formula, space group, theory, C11 [GPa], C12 [GPa], C13 [GPa], C33 [GPa], C44 [GPa], C14 [GPa]
AgBi(SO4)2, R-3, DFT (r2SCAN), 75.3, 50.8, 34.2, 46.5, 29.1, 1.6